PrTeCl(100) surface (P4/nmm, no. 129), 4.4 Å thick film
functional: DFT (r2SCAN)
net magnetic moment: 0.67 μB/atom

CoS2 (Pa-3)
functional: SCAN
density of states within about 0.4 eV of the Fermi level: 0.316 states/eV per atom
spin polarisation near the Fermi level: 99.99 %
largest spin moment on one atom: 1.073 μB
observed: ordered moment = 0.9 μB (pyrite type, for Co, neutron diffraction and NMR)